1. TiCr2 [Fd-3m, cubic], Ag substitutional on Ti (Ag_Ti), 1/8 substitution: OFR2 density of states within about 0.4 eV of the Fermi level 0.862 states/eV per atom
2. InCr3VTe8 [R3m, rhombohedral]: r2SCAN meta-GGA density of states within about 0.4 eV of the Fermi level 0.314 states/eV per atom, spin polarisation near the Fermi level 74.78 %, largest spin moment on one atom 3.257 μB
3. Sc5ZrN6 [C2/m, monoclinic]: rMS-RPBEl density of states within about 0.4 eV of the Fermi level 0.121 states/eV per atom
4. Nb8AsP7 [Cmm2, orthorhombic], neutral As on the P site (As_P) (site 4 of 4), 32 atoms per supercell: OFR2 density of states within about 0.4 eV of the Fermi level 0.276 states/eV per atom
5. VPd3Te8 [C2/m], P substituting for Te (site 1 of 3), 1 in 24: r2SCAN meta-GGA (remark: not the ground state) density of states within about 0.4 eV of the Fermi level 0.520 states/eV per atom, spin polarisation near the Fermi level 19.90 %, net spin moment of the cell 5.758 μB, largest spin moment on one atom 2.062 μB
6. FePt2Ni [P4mm, tetragonal], neutral Fe vacancy (V_Fe), 32 atoms per supercell: r2SCAN meta-GGA density of states within about 0.4 eV of the Fermi level 0.758 states/eV per atom, spin polarisation near the Fermi level -44.91 %, net spin moment of the cell 33.47 μB, largest spin moment on one atom 3.306 μB
7. Zr4GaSi [I422, tetragonal], neutral Si vacancy (V_Si), 24 atoms per supercell: r2SCAN meta-GGA density of states within about 0.4 eV of the Fermi level 0.798 states/eV per atom
8. MoPt2Si3 [Pmc21, orthorhombic], Cu substitutional on Pt (Cu_Pt) (10-fold site), 1/8 substitution: DFT (PBEsol) density of states within about 0.4 eV of the Fermi level 0.253 states/eV per atom
9. CuZn2Al [I4/mmm, tetragonal]: v2-sregTM density of states within about 0.4 eV of the Fermi level 0.330 states/eV per atom
10. Zr5S8 [R-3m]: r2SCAN meta-GGA density of states within about 0.4 eV of the Fermi level 0.360 states/eV per atom
11. Rh2Cu [P-3m1, trigonal], Co substitutional on Cu (Co_Cu), 1/9 substitution: HSEsol (remark: doubtful: the cells may be in different spin or electronic states, so their differences needn't come from the stated change) density of states within about 0.4 eV of the Fermi level 0.651 states/eV per atom, spin polarisation near the Fermi level -37.96 %, net spin moment of the cell 23.44 μB
12. Hf6RuIn2 [P-62m, hexagonal], Zn substitutional on In (Zn_In), 1/6 substitution: BEEF-vdW density of states within about 0.4 eV of the Fermi level 1.072 states/eV per atom
13. TiCoNi6 [P4/mmm, tetragonal]: r2SCAN meta-GGA density of states within about 0.4 eV of the Fermi level 0.819 states/eV per atom, spin polarisation near the Fermi level -67.76 %, largest spin moment on one atom 2.164 μB
14. Hf2Pt9Bi [P4/mmm, tetragonal], neutral Pt vacancy (V_Pt) (site 3 of 4), 24 atoms per supercell: HISS density of states within about 0.4 eV of the Fermi level 0.263 states/eV per atom
15. TaVPt2 [C2/m, monoclinic]: HSE06 hybrid DFT density of states within about 0.4 eV of the Fermi level 0.584 states/eV per atom, energy of mixing from VPt and TaPt in the Pmma structure -35.26 meV/atom
16. Ti3AlC [C2/m, monoclinic]: DFT (PBEsol) density of states within about 0.4 eV of the Fermi level 0.666 states/eV per atom
17. Sn2Ge3 [I41, tetragonal], neutral Sn vacancy (V_Sn), 30 atoms per supercell: HSEsol density of states within about 0.4 eV of the Fermi level 0.208 states/eV per atom
18. BaZnIn [C2/m, monoclinic], neutral Ba vacancy (V_Ba), 24 atoms per supercell: DFT (PBEsol) density of states within about 0.4 eV of the Fermi level 0.660 states/eV per atom
19. diplatinum silicide [P31m, trigonal], Cr substitutional on Pt (Cr_Pt) (4-fold site), 1/18 substitution: DFT (PBEsol) density of states within about 0.4 eV of the Fermi level 0.270 states/eV per atom, spin polarisation near the Fermi level 2.71 %, net spin moment of the cell 3.863 μB, largest spin moment on one atom 2.828 μB
20. A15 Ti3Au, Ni substitutional on Au (Ni_Au), 12.5% Ni-doped: HSE12s density of states within about 0.4 eV of the Fermi level 0.746 states/eV per atom
21. YZrSb [I4/mmm]: DFT-LDA density of states within about 0.4 eV of the Fermi level 0.955 states/eV per atom
22. Au7Ag2In2 [C2/m, monoclinic], neutral Au vacancy (V_Au) (11-fold site), 33 atoms per supercell: TASK density of states within about 0.4 eV of the Fermi level 0.276 states/eV per atom
23. La5B2N4O2 [P-1, triclinic], neutral O vacancy (V_O), 26 atoms per supercell: OFR2 density of states within about 0.4 eV of the Fermi level 0.305 states/eV per atom
24. SrSc2In3 [P4/mmm], neutral Sc-on-In antisite (13-fold site), 24-atom cell: r2SCAN meta-GGA density of states within about 0.4 eV of the Fermi level 0.823 states/eV per atom